Calculated properties

| compound | space group | case | theory | remark | result |
|---|---|---|---|---|---|
| GaAl2P3 | No. 119 | +1% biaxial strain in the (100) plane | PBEsol | - | unit-cell parameter c 16.53 Å; crystal density 2.905 g cm⁻³; average nearest-neighbor distance 2.370 Å; shortest Al–X distance (X in the first shell) 2.370 Å; maximum first-shell bond length around aluminum 2.383 Å; out-of-plane strain ε_⊥ for the (100) orientation -0.594 % |
| ordered WS0.75SeTe0.25 | No. 8 | - | GFN1-xTB (tight binding) | doubtful: it relaxed to a cell whose proportions differ from the given one's by over 8% | computed VBM–CBM gap 1.17 eV |
| WCr2B3 | Amm2 | - | r2SCAN | doubtful: it includes the strain energy of another functional's geometry | formation energy -0.37 eV/atom |
| MnTa2NbO8 | Imm2 | - | PET-OMat-S (machine-learned potential) | not the ground state | atomic volume 12.2 Å³ per atom |